HSE12+SOC predicts that Sr2HfAlO6 (Fm-3m) has a calculated band gap of 0.00 eV.
DD-PBE0+SOC predicts that SrBO3 (P1) (in the BaBO3 lattice) has a calculated band gap of 7.41 eV.
DFT-PBEsol gives Rb2LiGaF6 (Fm-3m) (remark: without LO-TO splitting) a highest zone-center phonon frequency of 494 cm⁻¹.
HISS gives calcium silicon nitride (I-42d) (at 15 gigapascals) a calculated smallest direct gap of 6.392 eV. Experimentally, CaSiN2 (orthorhombic, Pbca) at ambient pressure has an optical gap of 4.16 eV (powder, diffuse reflection spectrum).
DFT (LDA) gives AgPt (P4/nmm) a density of states within about 0.2 eV of the Fermi level of 0.839 states/eV per atom and a mean Fermi velocity of 4.204 10⁵ m/s.
MACE-MPA-0 (machine-learned potential) predicts that TaTi2SiC4 (P3m1) (-2.4% axial strain along [0001] at fixed cross-section) (remark: without LO-TO splitting) has a highest zone-center phonon frequency of 612 cm⁻¹.
MACE-MPA-0 (machine-learned potential) predicts that Li3VS3Se (R3m) has a volume of 28.4 Å³ per atom.
DFT-r2SCAN predicts that CaCuAs (P6_3/mmc) has a bulk modulus of 70 GPa.
DFT (LDA) gives Sc2SbSe (P4/mmm) (remark: without LO-TO splitting) a highest zone-center phonon frequency of 272 cm⁻¹.
Tersoff (force field) predicts that Si3C (P-4m2) (ε_biax = +0.8% in the (001) plane) (remark: doubtful: it relaxed to a cell whose proportions differ from the given one's by over 8%) has a volume of 14.3 Å³ per atom.
DFT-r2SCAN predicts that ScAlN2 (R-3m) has a lattice constant a of 3.040 Å, a lattice constant c of 14.77 Å, a density of 4.213 g/cm³, a mean distance to the nearest neighbour of 2.116 Å, a shortest distance from N to its first shell of neighbours of 2.086 Å and a longest distance from N to its first shell of neighbours of 2.205 Å.
DFT-PBEsol gives AlB4N4P (R3m) (remark: without LO-TO splitting) a highest zone-center phonon frequency of 1120 cm⁻¹.